First-principles data

Within PBE0-D3(BJ)/SMD//B3LYP-D4, the aqueous oxidation of the Si-Sb bond of Si(OH)3-SbH2 (a cluster model of antimony-doped silicon) by H2O2 (3 further explicit waters, etchant at 1 mol/L, multistep oxidation) (remark: this method missed its lab check; the change with temperature is unreliable) is found to have a log10(k_Eyring/s⁻¹) per bond at 80 °C with 1 mol/L etchant of -1.2.
the aqueous reaction ZrF3-OSi(OH)3 + F⁻ (Zr–O cleavage, Zr silicate cluster model) (3 further explicit waters, etchant at 1 mol/L, a path on which the metal first binds the new group) was studied in r2SCAN-D4/SMD//B3LYP-D4 (remark: this method missed its lab check; the change with temperature is unreliable; rough, as its top isn't a saddle; the metal has fewer neighbors than in many solids, so may react far more easily than its film; the metal may hold too few waters; ωB97M-V's barriers on metals are below measured ones; forms with a further bridge, which can be much lower, were left out), where its log10(k_Eyring/s⁻¹) per bond at 80 °C with 1 mol/L etchant equals 6.0.
Within ωB97M-V/C-PCM//B3LYP-D4, the oxidation of the Si–H bond in Si(OH)3-H by ClO⁻ in water (3 further explicit waters, etchant at 1 mol/L, multistep oxidation) (remark: this method missed its lab check; the change with temperature is unreliable; only the oxidant's O transfer was searched, and its Cl transfer may be much faster) is found to have a log10(k_Eyring/s⁻¹) per bond at 80 °C with 1 mol/L etchant of 1.2.
the aqueous cleavage of the Si-O bond of Si(OH)3-OH by water (helped by acetic acid) (3 further explicit waters, etchant at 1 mol/L, associative path) was studied in r2SCAN-D4/SMD//B3LYP-D4 (remark: this method missed its lab check; the change with temperature is unreliable), where its log10(k_Eyring/s⁻¹) per bond at 80 °C with 1 mol/L etchant equals 2.7.
Within ωB97M-V/C-PCM//B3LYP-D4, the breaking by HF2⁻, in water, of the Ge-Ge bond of a corner Ge(OH)-Ge on a ten-atom germanium cage capped with H (a (111)-face cluster model of germanium) (3 further explicit waters, etchant at 1 mol/L, associative path) (remark: this method missed its lab check; the change with temperature is unreliable; ωB97M-V's barriers for Ge and SiGe are far above those from measured etch rates) is found to have a log10(k_Eyring/s⁻¹) per bond at 80 °C with 1 mol/L etchant of -9.6.
hydrolytic cleavage of the zirconium–oxygen bond of the ZrO2 model compound Zr(OH)3-OZr(OH)3 by H2O in an aqueous medium (no further explicit waters, etchant at 1 mol/L, hydrolysis) was studied in PBE0-D3(BJ)/SMD//B3LYP-D4 (remark: this method missed its lab check; the change with temperature is unreliable; the metal has fewer neighbors than in many solids, so may react far more easily than its film; the metal may hold too few waters; ωB97M-V's barriers on metals are below measured ones; forms with a further bridge, which can be much lower, were left out), where its log10(k_Eyring/s⁻¹) per bond at 80 °C in pure water equals 4.9 and its log10(k_Eyring/s⁻¹) per bond at 160 °C in pure water equals 6.2.
Within ωB97M-V/C-PCM//B3LYP-D4, the aqueous cleavage of the Si-Si bond of Si(SiH3)(OH)2-SiH3 (a cluster model of silicon) by HF (2 further explicit waters, etchant at 1 mol/L, associative path) (remark: this method missed its lab check; the change with temperature is unreliable) is found to have a log10(k_Eyring/s⁻¹) per bond at 80 °C with 1 mol/L etchant of -2.3.
the aqueous cleavage of the In-O bond of In(OH)2(H2O)-OSn(OH)3 (a cluster model of an oxide of In, Ga, Zn or Sn, such as IGZO or ITO) by H2O2 (keeping its O-O bond) (3 further explicit waters, etchant at 1 mol/L, a path on which the metal first binds the new group) was studied in ωB97M-V/C-PCM//B3LYP-D4 (remark: this method missed its lab check; the metal has fewer neighbors than in many solids, so may react far more easily than its film; the metal may hold too few waters; ωB97M-V's barriers on metals are below measured ones; forms with a further bridge, which can be much lower, were left out), where its log10(k_Eyring/s⁻¹) per bond at 25 °C with 1 mol/L etchant equals 4.1.
Si–N bond cleavage in Si(CH3)(OH)2-NHSiH3 (a cluster model of SiCN) by H2PO4⁻ in aqueous solution (3 further explicit waters, etchant at 1 mol/L, associative path) was studied in r2SCAN-D4/SMD//B3LYP-D4 (remark: this method missed its lab check; the change with temperature is unreliable; ωB97M-V's Si-N barriers are far below those from measured etch rates), where its log10(k_Eyring/s⁻¹) per bond at 80 °C with 1 mol/L etchant equals 2.7 and its log10(k_Eyring/s⁻¹) per bond at 160 °C with 1 mol/L etchant equals 2.5.
the oxidation of the In–P bond in the InP cluster model In(OH)2(H2O)-PH2 by H2O2 in aqueous solution (1 further explicit water, etchant at 1 mol/L, multistep oxidation) was studied in ωB97M-V/C-PCM//B3LYP-D4 (remark: this method missed its lab check; the change with temperature is unreliable; probably too high, as this functional overestimates saddles with a long O-O bond; the metal has fewer neighbors than in many solids, so may react far more easily than its film; the metal may hold too few waters; ωB97M-V's barriers on metals are below measured ones), where its log10(k_Eyring/s⁻¹) per bond at 80 °C with 1 mol/L etchant equals -5.7.
the breaking of the Si-O bond in a cluster model of SiO2, SiF3-OSi(OH)3, on reaction with F⁻ in the aqueous phase (1 further explicit water, etchant at 1 mol/L, associative path) was studied in ωB97M-V/C-PCM//B3LYP-D4 (remark: this method missed its lab check; the change with temperature is unreliable; with so few waters the barrier may be far off), where its log10(k_Eyring/s⁻¹) per bond at 80 °C with 1 mol/L etchant equals 2.2.
Within ωB97M-V/C-PCM//B3LYP-D4, the aqueous cleavage of the Ga-O bond of Ga(OH)2(H2O)-OGa(OH)2(H2O) (a cluster model of Ga2O3) by HO2⁻ (keeping its O-O bond) (3 further explicit waters, etchant at 1 mol/L, a path on which the metal first binds the new group) (remark: this method missed its lab check; the change with temperature is unreliable; the metal has fewer neighbors than in many solids, so may react far more easily than its film; the metal may hold too few waters; ωB97M-V's barriers on metals are below measured ones; forms with a further bridge, which can be much lower, were left out) is found to have a log10(k_Eyring/s⁻¹) per bond at 80 °C with 1 mol/L etchant of 7.4.
the aqueous cleavage of the Si-Si bond of SiH3-SiH3 (a cluster model of silicon) by F⁻ (2 further explicit waters, etchant at 1 mol/L, associative path) was studied in DLPNO-CCSD(T)/CBS//B3LYP-D4 plus ωB97M-V/SMD solvation (remark: this method missed its lab check; the change with temperature is unreliable; rough, as its top isn't a saddle), where its log10(k_Eyring/s⁻¹) per bond at 80 °C with 1 mol/L etchant equals 0.6.
Within r2SCAN-D4/SMD//B3LYP-D4, Ge–O bond cleavage in Ge(OH)3-OGe(OH)3 (a cluster model of GeO2) by HF2⁻ in aqueous solution (2 further explicit waters, etchant at 1 mol/L, associative path) (remark: this method missed its lab check; the change with temperature is unreliable) is found to have a log10(k_Eyring/s⁻¹) per bond at 80 °C with 1 mol/L etchant of 11.1.
the aqueous-phase oxidation of the silicon–germanium bond in SiH2(OH)-GeH3 (a model cluster for SiGe) using H2O2 as the oxidant along with NH3 (3 further explicit waters, etchant at 1 mol/L, its parts already together, multistep oxidation) was studied in PBE0-D3(BJ)/SMD//B3LYP-D4 (remark: this method missed its lab check; the change with temperature is unreliable; ωB97M-V's barriers for Ge and SiGe are far above those from measured etch rates), where its base-10 logarithm of the per-bond Eyring rate in s⁻¹ at 80 °C and a pre-associated etchant concentration of 1 mol L⁻¹ equals 6.0.
the H3O⁺-assisted cleavage of the Si-Si bond in the silicon model cluster Si(SiH3)3-SiH3 by HF in water (3 further explicit waters, etchant at 1 mol/L, its parts already together, direct path with no adduct) was studied in PBE0-D3(BJ)/SMD//B3LYP-D4 (remark: this method missed its lab check; the change with temperature is unreliable), where its base-10 logarithm of the per-bond Eyring rate in s⁻¹ at 80 °C and a pre-associated etchant concentration of 1 mol L⁻¹ equals -15.0.